First-principles data

first-order saddle point on the gas-phase ligand-exchange pathway from Ti(CH3)Cl3 + SiH2Cl2 to TiHCl3 + SiHCl2CH3, via the spin-singlet route by ωB97X-D3(BJ) → incipient Si–C bond distance 2.14 Å, MBO(Si···C) for the bond being formed 0.61
second transition state in the aqueous cleavage of the Si-C bond of SiF3-CF3 (a cluster model of a low-k film, as made or after a plasma) by HF2⁻, 3 further explicit waters, etchant at 1 mol/L, associative path; at this point: Si-F forms and 2 H transfers by B3LYP-D4/C-PCM → Si–C_LG distance (LG: leaving group) 1.977 Å, imaginary frequency (absolute value) 54 cm-1, Si···F distance for the bond being formed 2.906 Å, angle between the incoming and leaving groups at the reaction center 92 deg
the reactant complex of the gas-phase ligand exchange Al(CH3)2Cl + SiH2I2 → Al(CH3)ClI + SiH2ICH3, singlet by ωB97X-D3(BJ) → separation of the silicon and carbon atoms between which the reaction forms a bond 4.26 Å, Si–C Mayer BO (bond made in the reaction) 0.00